{"formula": "a-SiO2 with an OH site density of 4.1 sites/nm²", "case": "reaction [C4H9O3P]H* + HfCp(NMe2)3 → [C4H9O3P]Hf(C5H5)(NMe2)2* + HNMe2 (HfCp(NMe2)3 = (cyclopentadienyl)tris(dimethylamido)hafnium) at a full inhibitor layer of butylphosphonic acid (bound by BuPO3H2 + OH* → PC4H10O3* + H2O; 3.4 per nm²), A = 1.45 nm² per cell", "xc": "HSE06-D3(BJ)//r2SCAN+rVV10", "remark": "not checked against measurements; one patch of a glass that a learned potential made; the slab has a lower form; the top may be a constrained point on the way into the layer", "ETS relative to the separated reactants [eV]": -0.36}
{"formula": "a-Al2O3 with an OH site density of 7.2 sites/nm²", "case": "reaction [C5H7O2]* + MoO2Cl2 → Cl* + [C5H7O2]MoO2Cl* at a full inhibitor layer of acetylacetone (enol) (bound by Hacac + OH* → C5H7O2* + H2O; 3.6 per nm²), A = 1.11 nm² per cell", "xc": "HSE06-D3(BJ)//r2SCAN+rVV10", "remark": "not checked against measurements; from a constrained structure, not a true saddle; one patch of a glass that a learned potential made; the slab has a lower form", "ETS relative to the separated reactants [eV]": 0.81, "reaction barrier from the adsorbed state [eV]": 1.27}
{"formula": "clean (0001) surface of ruthenium", "case": "reaction Hf(NEtMe)4 → C12H31HfN4* + H* (by C-H scission; Hf(NEtMe)4 = tetrakis(ethylmethylamido)hafnium) at a full inhibitor layer of pyridine (bound by pyridine → pyridine*; 2.5 per nm²), A = 1.57 nm² per cell", "xc": "r2SCAN+rVV10", "remark": "not checked against measurements; the inhibitors move aside, over an unknown barrier", "ETS relative to the separated reactants [eV]": 0.06, "reaction barrier from the adsorbed state [eV]": 0.37, "change in transition-state energy due to the inhibitor (inhibited − uninhibited, most favorable site on each) [eV]": 3.52, "energy change of reaction from isolated reactants to adsorbed products [eV]": -0.39}
{"formula": "amorphous Si3N4 surface with 4.3 NH2 nm⁻² and 4.3 NH nm⁻²", "case": "reaction N-H* + Ru(tmm)(CO)3 → N-Ru(CO)3(tmm·H)* (Ru(tmm)(CO)3 = tricarbonyl(trimethylenemethane)ruthenium) at a full inhibitor layer of benzotriazole (bound by benzotriazole + NH2* → C6H4N3* + NH3; 3.4 per nm²), A = 1.16 nm² per cell", "xc": "optB88-vdW//r2SCAN+rVV10", "remark": "not checked against measurements; a higher saddle may lie on the way; from a constrained structure, not a true saddle; its edge-sharing tetrahedra may be unusually reactive; one patch of a glass that a learned potential made; the slab has a lower form; the true top may be higher", "ETS relative to the separated reactants [eV]": 2.08, "reaction barrier from the adsorbed state [eV]": 2.87, "change in transition-state energy due to the inhibitor (inhibited − uninhibited, most favorable site on each) [eV]": 1.95}